DFT results

AuCuSn2 in R-3, (11-20) surface, 11.0 Å film / r²SCAN+SOC / WF 4.47 eV
Pd8Ge in I4/mmm, neutral Pd vacancy (next to 2 Ge and 10 Pd), 27-atom cell / r2SCAN / average DOS within approximately ±0.4 eV of the Fermi level 0.966 states/eV per atom
RbCuTe3 in C2/c, (001) surface, 11.5 Å film / HSE06 / ionization potential 5.21 eV
Bi1 Lu1 O6 Sr2 in P2_1/c, No. 14 / PBEsol / computed min. direct gap 2.175 eV
Au4In3Sn2Sb in P3m1, neutral Au-on-In antisite (site 1 of 3), 30-atom cell, from the pure elements / MACE-MPA-0 (machine-learned potential) / formation energy E_f 0.39 eV
wurtzstannite Cu2ZnSnS4 / r2SCAN / unit cell dimension a 7.605 Å / unit-cell parameter b 6.614 Å / lattice parameter c 6.304 Å / mass density 4.602 g/cm³ / average nearest-neighbor distance 2.317 Å / mean separation ⟨d⟩ between tin and its 4 closest neighbors 2.436 Å [lab value: Cu2ZnSnS4 (tetragonal, I-4): density = 4.61 g/cm³]
BaMoFeP2 in I-4m2 / PBEsol / average DOS within approximately ±0.2 eV of the Fermi level 0.641 states/eV per atom / electron spin polarization in an energy window around EF -34.51 % / isotropic shear modulus μ (Hill approximation) 39.63 GPa / E_VRH 103.5 GPa / elastic constant C11 134.5 GPa / elastic constant C12 82.59 GPa
CaAg3In in I4mm, (100) surface, 6.2 Å film / r²SCAN+SOC / WF 3.39 eV
O12 V6 W1(10-11) surface in R-3, No. 148, 11.2 Å thick / r2SCAN / WF 4.29 eV
C15 Laves phase TaV2 / LDA / average DOS within approximately ±0.4 eV of the Fermi level 1.348 states/eV per atom
Al1 Cu5 Ti6 in P4mm, No. 99, point defect Al_Ti (q = 0) (site 5 of 6), 48-atom cell, chemical potentials of the pure elements / r²SCAN+rVV10 / formation energy E_f -0.07 eV
Cu1 O3 Sn1 in R-3, No. 148 / r2SCAN (remark: doubtful) / lattice parameter c 13.95 Å
Co5 Fe2 Ni5 in C2/m, No. 12 / HSE06 / max. atomic spin moment ms 3.325 μ_B
ordered W0.4Mo0.6(110) surface in I4/mmm, No. 139, 8.9 Å thick / HSE06 (remark: doubtful: it includes the strain energy of another functional's geometry) / surface energy per unit area 3.51 J/m²
Ge3 In2 Mg3 N8 in P-4, No. 81, point defect Zn_Mg (site 1 of 2), substitution level 1/6 / r2SCAN / substitution energy E_sub 1.56 eV
As1 S6 Sb3 in P2_1/m, No. 11, point defect P_S (site 3 of 6), substitution level 1/24 / r²SCAN+D3(BJ)-ATM / computed largest energy gap near the Fermi level 0.240 eV / computed energy gap between occupied and unoccupied states 0.000 eV
Cs2 S1 Te2 Zn2(010) surface in C2/m, No. 12, 11.0 Å thick / HSEsol (remark: doubtful: it includes the strain energy of another functional's geometry) / surface energy per unit area 0.26 J/m²
Al1 Ga4 P4 Sb1(010) surface in Cm, No. 8, 3.9 Å thick / PBEsol / E_vac − E_CBM 3.77 eV
Br4 Na1 Tl3 in Cmmm, No. 65, point defect Te_Br (next to 2 Na and 4 Tl), 25% Te doping / r²SCAN+rVV10 (remark: doubtful) / total spin magnetic moment of the cell 0.334 μ_B / max. atomic spin moment ms 0.127 μ_B
Bi5SbS2Te7 in Cm, sheet, 1 layer / HSE06+D3(BJ) / computed bandgap energy 1.41 eV
rhombohedral Bi2Se3 in R-3m / N12-SX / computed largest energy gap near the Fermi level 0.919 eV / computed energy gap between occupied and unoccupied states 0.919 eV [lab value: band gap = 0.27 eV (tetradymite, 298 K)]
Ga5 Ni4 Ru1(110) surface in P4/mmm, No. 123, 8.3 Å thick / r²SCAN-L / average DOS within approximately ±0.2 eV of the Fermi level 0.588 states/eV per atom
Cr2 Hf1 N4 V1(11-20) surface in R3m, No. 160, 4.5 Å thick / r2SCAN (remark: doubtful) / surface energy per unit area 2.51 J/m²
Al3 Co2 Pd1 Zr3 in P-62m, No. 189 / r2SCAN / unit cell dimension a 6.980 Å / lattice parameter c 3.475 Å / mass density 6.556 g/cm³ / average nearest-neighbor distance 2.609 Å / shortest interatomic distance d_min 2.521 Å